At the GGA-PBEsol level, GeSiO4 [I-4, tetragonal] shows a shear modulus (Hill average) of 23.14 GPa, a Young's modulus (Hill average) of 53.82 GPa, an elastic constant C11 of 68.39 GPa, an elastic constant C12 of -16.61 GPa and an elastic constant C13 of 20.80 GPa.
At the PET-OMAD-S (machine-learned potential) level, antiperovskite Ca3NGe shows a shear modulus (Hill average) of 42.66 GPa, a Young's modulus (Hill average) of 103.0 GPa, an elastic constant C11 of 120.4 GPa, an elastic constant C12 of 27.49 GPa, an elastic constant C44 of 40.30 GPa and a Poisson's ratio (Hill average) of 0.206.
At the GGA-PBEsol level, half-Heusler LiCdN [F-43m] shows a shear modulus (Hill average) of 30.49 GPa, a Young's modulus (Hill average) of 82.89 GPa, an elastic constant C11 of 200.3 GPa, an elastic constant C12 of 47.17 GPa, an elastic constant C44 of 14.60 GPa and a Poisson's ratio (Hill average) of 0.359.
At the PET-OMAD-S (machine-learned potential) level, KLiTe [P4/nmm, tetragonal] shows a shear modulus (Hill average) of 12.13 GPa, a Young's modulus (Hill average) of 30.15 GPa, an elastic constant C11 of 38.79 GPa, an elastic constant C12 of 7.95 GPa, an elastic constant C13 of 13.34 GPa and an elastic constant C33 of 29.29 GPa.
At the GGA-PBEsol level, BaO [P63/mmc] shows a shear modulus (Hill average) of 14.56 GPa, a Young's modulus (Hill average) of 40.56 GPa and a Poisson's ratio (Hill average) of 0.392. Experiment gives BaO (rock salt, Fm-3m) a shear modulus of 35.55 GPa (single crystal, 298 K, Hill average from single-crystal constants, ultrasonic pulse) and a Poisson's ratio of 0.282 (280 K, adiabatic, Hill average of single-crystal constants, ultrasonic pulse).
According to PET-OMAD-S (machine-learned potential), cubic antiperovskite Ca3NBi has a shear modulus (Hill average) of 51.30 GPa, a Young's modulus (Hill average) of 119.2 GPa, an elastic constant C11 of 124.0 GPa, an elastic constant C12 of 26.06 GPa, an elastic constant C44 of 52.92 GPa and a Poisson's ratio (Hill average) of 0.162.
At the PET-OMat-S+D3(BJ) (machine-learned potential) level, YPS4 [I-4, tetragonal] shows a shear modulus (Hill average) of 16.65 GPa, a Young's modulus (Hill average) of 41.99 GPa, an elastic constant C11 of 62.75 GPa, an elastic constant C12 of 17.91 GPa, an elastic constant C13 of 19.54 GPa and an elastic constant C33 of 34.35 GPa.
At the PET-OMAD-S (machine-learned potential) level, alpha2-Ti3Ga shows a shear modulus (Hill average) of 57.84 GPa, a Young's modulus (Hill average) of 150.9 GPa, an elastic constant C11 of 202.6 GPa, an elastic constant C12 of 122.8 GPa, an elastic constant C13 of 74.23 GPa and an elastic constant C33 of 213.3 GPa.
According to GGA-PBE, antifluorite Li2O has a shear modulus (Hill average) of 67.99 GPa, a Young's modulus (Hill average) of 158.8 GPa, an elastic constant C11 of 202.7 GPa, an elastic constant C12 of 18.12 GPa and an elastic constant C44 of 55.32 GPa. Measurements on Li2O (Fm-3m) find a Young's modulus of 140 GPa (ceramic), a C11 of 216 GPa, a C12 of 25 GPa and a C44 of 67 GPa.
At the PET-MAD-S 1.6 (machine-learned potential) level, ScIrSi3 [I4mm, tetragonal] shows a shear modulus (Hill average) of 36.20 GPa, a Young's modulus (Hill average) of 99.61 GPa, an elastic constant C11 of 152.3 GPa, an elastic constant C12 of 117.1 GPa, an elastic constant C13 of 106.4 GPa and an elastic constant C33 of 269.0 GPa.
At the r²SCAN level, cubic Laves phase LaRh2 shows a shear modulus (Hill average) of 48.51 GPa, a Young's modulus (Hill average) of 131.0 GPa, an elastic constant C11 of 188.0 GPa, an elastic constant C12 of 125.2 GPa, an elastic constant C44 of 64.95 GPa and a Poisson's ratio (Hill average) of 0.351.
At the PET-OMAD-S (machine-learned potential) level, Al3P2N [P3m1, trigonal] shows a shear modulus (Hill average) of 43.69 GPa, a Young's modulus (Hill average) of 114.2 GPa, an elastic constant C11 of 150.7 GPa, an elastic constant C12 of 64.90 GPa, an elastic constant C13 of 62.18 GPa and an elastic constant C33 of 219.4 GPa.
At the GGA-PBEsol level, Li4ClF3 [Pm-3m, cubic] shows a shear modulus (Hill average) of 37.27 GPa, a Young's modulus (Hill average) of 91.23 GPa, a highest zone-centre vibration of the computed cell of 634.4 cm⁻¹, a Poisson's ratio (Hill average) of 0.224, a longitudinal speed of sound in a polycrystal of 6.641 km/s and a transverse speed of sound in a polycrystal of 3.961 km/s.
According to PET-OMat-S (machine-learned potential), RuCuAl2 [P4/mmm, tetragonal] has a shear modulus (Hill average) of 86.48 GPa, a Young's modulus (Hill average) of 218.5 GPa, an elastic constant C11 of 244.8 GPa, an elastic constant C12 of 115.1 GPa, an elastic constant C13 of 103.6 GPa and an elastic constant C33 of 250.2 GPa.
According to PET-OMAD-S (machine-learned potential), Heusler ScCu2Ga [Fm-3m] has a shear modulus (Hill average) of 35.25 GPa, a Young's modulus (Hill average) of 95.43 GPa, an elastic constant C11 of 131.6 GPa, an elastic constant C12 of 97.06 GPa, an elastic constant C44 of 56.62 GPa and a Poisson's ratio (Hill average) of 0.353.
According to PET-OMAD-S (machine-learned potential), B1 TaC has a shear modulus (Hill average) of 156.3 GPa, a Young's modulus (Hill average) of 400.9 GPa, an elastic constant C11 of 663.2 GPa, an elastic constant C12 of 129.3 GPa, an elastic constant C44 of 107.5 GPa and a highest zone-centre vibration of the computed cell of 639.8 cm⁻¹. Measurements on it find a shear modulus of 221 GPa, a Young's modulus of 560 GPa, a C11 of 595 GPa (B1, single crystal, ultrasonics), a C12 of 150 GPa (B1, single crystal, neutron data) and a C44 of 190 GPa (B1, single crystal, neutron data).
At the PET-OMAD-S (machine-learned potential) level, CuGeP2 [I-42d, tetragonal] shows a shear modulus (Hill average) of 20.03 GPa, a Young's modulus (Hill average) of 55.98 GPa, an elastic constant C11 of 103.7 GPa, an elastic constant C12 of 89.82 GPa, an elastic constant C13 of 79.83 GPa and an elastic constant C33 of 111.0 GPa.
At the PET-MAD-S 1.6 (machine-learned potential) level, AlMo3 [P4/mmm, tetragonal] shows a shear modulus (Hill average) of 63.32 GPa, a Young's modulus (Hill average) of 171.4 GPa, an elastic constant C11 of 278.6 GPa, an elastic constant C12 of 125.4 GPa, an elastic constant C13 of 171.3 GPa and an elastic constant C33 of 260.6 GPa.
According to GGA-PBEsol, cubic elpasolite Cs2NaYF6 has a shear modulus (Hill average) of 19.88 GPa, a Young's modulus (Hill average) of 50.51 GPa, an elastic constant C11 of 63.33 GPa, an elastic constant C12 of 23.29 GPa and an elastic constant C44 of 19.79 GPa.
At the PET-OMat-S (machine-learned potential) level, LaMgBN [P4/nmm, tetragonal] shows a shear modulus (Hill average) of 45.53 GPa, a Young's modulus (Hill average) of 116.8 GPa, an elastic constant C11 of 139.9 GPa, an elastic constant C12 of 90.64 GPa, an elastic constant C13 of 39.47 GPa and an elastic constant C33 of 185.9 GPa.
At the GGA-PBEsol level, tetragonal PbTiO3 shows a shear modulus (Hill average) of 42.69 GPa, a Young's modulus (Hill average) of 107.5 GPa, an elastic constant C11 of 242.4 GPa, an elastic constant C12 of 103.8 GPa and an elastic constant C13 of 73.19 GPa. In experiments on PbTiO3 (P4mm), the Young's modulus is 81 GPa (298 K), the C11 is 237 GPa (tetragonal), the C12 is 90 GPa (tetragonal) and the C13 is 70 GPa (tetragonal).
According to PET-OMAD-S (machine-learned potential), CsCl-type ZrRu has a shear modulus (Hill average) of 77.20 GPa, a Young's modulus (Hill average) of 203.2 GPa, an elastic constant C11 of 331.9 GPa, an elastic constant C12 of 109.8 GPa, an elastic constant C44 of 60.30 GPa and a Poisson's ratio (Hill average) of 0.316.
According to PET-OMAD-S (machine-learned potential), L21 HfPd2Al (under 8 GPa) has a shear modulus (Hill average) of 31.59 GPa, a Young's modulus (Hill average) of 89.89 GPa, an elastic constant C11 of 224.3 GPa, an elastic constant C12 of 179.6 GPa, an elastic constant C44 of 39.81 GPa and a Poisson's ratio (Hill average) of 0.423.
According to GGA-PBEsol, rock-salt CaTe [Fm-3m] (-2% biaxial strain in the (111) plane) has a shear modulus (Hill average) of 26.88 GPa, a Young's modulus (Hill average) of 67.17 GPa, an energy relative to the unstrained cell of 5.671 meV/atom, a mean in-plane stress, positive in tension of -1.477 GPa and a Poisson's ratio (Hill average) of 0.249.